DFT results

hexagonal La2O3 (space group P-3m1), interstitial F by DD-RSH-CAM (remark: the guest may have taken a host atom's site) -> nearest-neighbor F-O distance (charge state +3) 2.48 angstrom, nearest-neighbor F-O distance (charge state +2) 2.47 angstrom, nearest-neighbor F-La distance (charge state +1) 2.45 angstrom
scission of surface-bound CCCC into surface-bound CCC and a carbon adatom on the Si termination of NbSi₂(101̄2) by harmonic transition-state theory on r2SCAN+rVV10//rev-vdW-DF2 (remark: the same calculation in rev-vdW-DF2 missed its lab check on barriers; the surface itself rearranges) -> log10 of the forward rate constant in s⁻¹ at 200 °C -3.5, log10 of the forward rate constant in s⁻¹ at 300 °C -0.5, log10 of the forward rate constant in s⁻¹ at 400 °C 1.6